Simulation summary

Within ωB97X-D3(BJ), gaseous Cr(C6H6)(CO)3 (name: (benzene)tricarbonylchromium) is found to have a stockholder (Hirshfeld) charge on Cr of 0.23 e, a Hirshfeld charge on the benzene ligand of 0.14 e and a Hirshfeld charge on each CO ligand of -0.12 e.